First-principles data

With ωB97M-V//ωB97X-D3(BJ), we obtain for the gas-phase ligand exchange RhCl(CO)2 + SiH2I2 → RhI(CO)2 + SiH2ClI (remark: not checked against measurements) a Δ<sub>r</sub>H(298 K) of -43.5 kJ mol⁻¹, a ΔG<sub>rxn</sub> (100 °C, 1 bar) of -45.0 kJ mol⁻¹, a ΔG<sub>rxn</sub> (200 °C, 1 bar) of -45.4 kJ mol⁻¹, a ΔG<sub>rxn</sub> (300 °C, 1 bar) of -45.8 kJ mol⁻¹ and a ΔG<sub>rxn</sub> (400 °C, 1 bar) of -46.1 kJ mol⁻¹. With PBE0-D3(BJ), we obtain for the gas-phase reaction In(nPr)Cl2 → InHCl2 + propene (remark: not checked against measurements) a ΔH<sub>rxn</sub> at 298 K of 118.1 kJ mol⁻¹ and a reaction entropy at 298 K and 1 bar of 159 J/(mol K). Calculations on the gas-phase reaction C6H6 → cyclo[CCHCHCHCHCH] + H with RPBE//PBE0-D3(BJ) yield a Δ<sub>r</sub>H(298 K) of 440.9 kJ mol⁻¹. Calculations on the gas-phase reaction NbCp(CO)4 → Nb(CO)4 + Cp with ωB97M-V//PBE0-D3(BJ) (remark: not checked against measurements) yield a Δ<sub>r</sub>H(298 K) of 468.4 kJ mol⁻¹. With r2SCAN-D4//PBE0-D3(BJ), we obtain for the gas-phase reaction TiI4 + NH3 → TiI3(NH2) + HI (remark: not checked against measurements) a ΔH<sub>rxn</sub> at 298 K of 59.3 kJ mol⁻¹. With ωB97M-V//PBE0-D3(BJ) in PySCF, we obtain for the gas-phase reaction ZrCl3 → ZrCl2 + Cl (remark: not checked against measurements; a ground state's spin is unsure) a Δ<sub>r</sub>H(298 K) of 512.2 kJ mol⁻¹. Calculations on the protonolysis reaction TiBr4 + (CH3)2NNH2 → Ti(CH3N(CH3)NH)Br3 + HBr in the gas phase with PBE0-D3(BJ)//ωB97X-D3(BJ) (remark: the same calculation in ωB97M-V missed its lab check on transition metals' reaction enthalpies) yield a Δ<sub>r</sub>H(298 K) of -8.1 kJ mol⁻¹. With ωB97M-V//ωB97X-D3(BJ), we obtain for the gas-phase reaction HfCp2Cl2 + Si(OH)(NH2)3 → Hf(OSi(NH2)3)CpCl2 + CpH (second reactant: a molecular model of a silanol on nitride; surface modeled: silicon nitride) (remark: not checked against measurements) a Δ<sub>r</sub>H(298 K) of -19.1 kJ mol⁻¹, a ΔG<sub>rxn</sub> (100 °C, 1 bar) of -20.5 kJ mol⁻¹, a ΔG<sub>rxn</sub> (200 °C, 1 bar) of -19.6 kJ mol⁻¹, a ΔG<sub>rxn</sub> (300 °C, 1 bar) of -18.5 kJ mol⁻¹ and a ΔG<sub>rxn</sub> (400 °C, 1 bar) of -17.0 kJ mol⁻¹. With PBE0-D3(BJ), we obtain for the gas-phase reaction cyclo[CH(SiCl3)CHCHCHCH] → Cp + SiCl3 (remark: not checked against measurements) a Δ<sub>r</sub>H(298 K) of 302.2 kJ mol⁻¹ and a reaction entropy at 298 K and 1 bar of 194 J/(mol K). With r2SCAN+rVV10//PBE0-D3(BJ), we obtain for the gas-phase reaction Al(C2H5)2(EtCp) → Al(EtCp) + CH3CH2CH2CH3 (remark: not checked against measurements) a Δ<sub>r</sub>H(298 K) of 34.5 kJ mol⁻¹. With PW6B95-D3(BJ)//ωB97X-D3(BJ), we obtain for the gas-phase oxidative addition of CH3CH2I to PtCl2(CO) to form Pt(C2H5)Cl2I(CO) (remark: the same calculation in ωB97M-V missed its lab check on transition metals' reaction enthalpies) a Δ<sub>r</sub>H(298 K) of -71.6 kJ mol⁻¹. With r2SCAN+rVV10//PBE0-D3(BJ), we obtain for the gas-phase reaction cyclo[C(CHCH3)CHCHCHCH] → cyclo[C(CHCH2)CHCHCHCH] + H a Δ<sub>r</sub>H(298 K) of 314.3 kJ mol⁻¹. Calculations on the gas-phase reaction AlH2(dmap) → AlH(CH3N(CH2)CH2CH(CH3)O) + H2 (dmap: 1-dimethylamino-2-propoxide) with r2SCAN-D4//PBE0-D3(BJ) (remark: the same calculation in ωB97M-V missed its lab check) yield a Δ<sub>r</sub>H(298 K) of 115.0 kJ mol⁻¹. With PBE0-D3(BJ)//ωB97X-D3(BJ), we obtain for the gas-phase abstraction Ru(PhEt)(chd) + H → Ru(cyclo[C(CH2CH2)CHCHCHCHCH])(chd) + H2 (PhEt: ethylbenzene, chd: 1,3-cyclohexadiene) (remark: the same calculation in ωB97M-V missed its lab check on transition metals' reaction enthalpies) a Δ<sub>r</sub>H(298 K) of -7.1 kJ mol⁻¹. With r2SCAN-D4//PBE0-D3(BJ), we obtain for the gas-phase reaction GeF4 + NH3 → GeF3(NH2) + HF (remark: not checked against measurements) a ΔH<sub>rxn</sub> at 298 K of 24.7 kJ mol⁻¹. With ωB97M-V//ωB97X-D3(BJ), we obtain for the gas-phase oxidative addition Co(CO)3 + Si2H6 → Co(SiH3)2(CO)3 (remark: this method missed its lab check on transition metals' reaction enthalpies; the bond is only partly broken in the product) a Δ<sub>r</sub>H(298 K) of -73.7 kJ mol⁻¹, a ΔG<sub>rxn</sub> (100 °C, 1 bar) of -12.5 kJ mol⁻¹, a ΔG<sub>rxn</sub> (200 °C, 1 bar) of 4.3 kJ mol⁻¹, a ΔG<sub>rxn</sub> (300 °C, 1 bar) of 21.0 kJ mol⁻¹ and a ΔG<sub>rxn</sub> (400 °C, 1 bar) of 37.6 kJ mol⁻¹. With ωB97M-V//PBE0-D3(BJ), we obtain for the gas-phase reaction La(NiPr2)3 → La(NHiPr)(NiPr2)2 + propene (remark: not checked against measurements) a ΔH<sub>rxn</sub> at 298 K of 82.1 kJ mol⁻¹, a free energy change ΔG for the reaction at 298 K, 1 bar of 24 kJ mol⁻¹, a free energy change ΔG for the reaction at 500 K, 1 bar of -18 kJ mol⁻¹ and a free energy change ΔG for the reaction at 700 K, 1 bar of -59 kJ mol⁻¹. Calculations on the gas-phase protolysis SiH2Cl2 + HI → SiH2ClI + HCl with CCSD(T)//ωB97X-D3(BJ) yield a Δ<sub>r</sub>H(298 K) of 15.7 kJ mol⁻¹. With r2SCAN-D4//PBE0-D3(BJ), we obtain for the gas-phase reaction TiEt4 + H2S → TiEt3(SH) + C2H6 (remark: not checked against measurements) a ΔH<sub>rxn</sub> at 298 K of -147.4 kJ mol⁻¹. Calculations on InF<sub>3</sub> + AlH(CH<sub>3</sub>)<sub>2</sub> → InHF<sub>2</sub> + Al(CH<sub>3</sub>)<sub>2</sub>F (gas-phase ligand exchange) with CCSD(T)//ωB97X-D3(BJ) (remark: not checked against measurements) yield a Δ<sub>r</sub>H(298 K) of -179.9 kJ mol⁻¹. With ωB97M(2)//PBE0-D3(BJ), we obtain for the gas-phase reaction SiH3OCH(CH3)2 → SiH3OCHCH3 + CH3 (remark: not checked against measurements) a Δ<sub>r</sub>H(298 K) of 368.9 kJ mol⁻¹. With PW6B95-D3(BJ)//ωB97X-D3(BJ), we obtain for the gas-phase silylation reaction AlH(CH<sub>3</sub>)<sub>2</sub> + SiHCl<sub>3</sub> → AlH(SiCl<sub>3</sub>)(CH<sub>3</sub>) + CH<sub>4</sub> (remark: not checked against measurements) a Δ<sub>r</sub>H(298 K) of -17.3 kJ mol⁻¹. With r2SCAN-D4//PBE0-D3(BJ), we obtain for the gas-phase reaction Si(NMe2)3(StBu) → Si(NMe2)3(SH) + Me2C=CH2 (remark: not checked against measurements) a ΔH<sub>rxn</sub> at 298 K of 65.2 kJ mol⁻¹. With PW6B95-D3(BJ)//ωB97X-D3(BJ), we obtain for the oxidative addition Rh(CH<sub>2</sub>CHCH<sub>2</sub>)(CO)<sub>2</sub>(g) + NH<sub>3</sub>(g) → RhH(CH<sub>2</sub>CHCH<sub>2</sub>)(NH<sub>2</sub>)(CO)<sub>2</sub>(g) (remark: the same calculation in ωB97M-V missed its lab check on transition metals' reaction enthalpies; a species has a lower, rearranged form) a Δ<sub>r</sub>H(298 K) of 130.9 kJ mol⁻¹.